Calculated properties

At the r2SCAN level, WCo8 [I4/mmm] shows an average DOS within approximately ±0.4 eV of the Fermi level of 1.014 states/eV per atom, a spin polarization near the Fermi level of -38.73 % and a maximum atom-resolved spin moment of 1.752 μB.